Simulation summary

According to LDA on r²SCAN+rVV10 geometries, a free-standing HfO2 slab (parent phase: polar orthorhombic Pca21, orientation: (010), cation layers: 6) (polar axis c, 2×1 cell, bare, doped with 1 Si for Hf per 53 Å² cell, dopants in the outermost cation layer at the face with the higher vacuum level before doping) (remark: not checked against measurements) has a silicon doping energy ΔE for film + SiO2 (α-cristobalite) → doped film + HfO2 (monoclinic) of -0.385 eV per Si and a doping-induced change in the vacuum-level step (face with the higher undoped vacuum level minus face with the lower) of -0.15 eV.
At the LDA on r²SCAN+rVV10 geometries level, a free-standing (111) film of 6 cation layers cut from polar orthorhombic (Pca21) Hf0.5Zr0.5O2 (polar axis c, Hf and Zr in alternate planes, with 1 × (OH⁻ added on the positive face and H⁺ added on the negative face), doped with 1 Si for Hf per 45 Å² cell, dopants in the middle layers) (remark: not checked against measurements) shows a silicon doping energy ΔE for film + SiO2 (α-cristobalite) → doped film + HfO2 (monoclinic) of 1.886 eV per Si.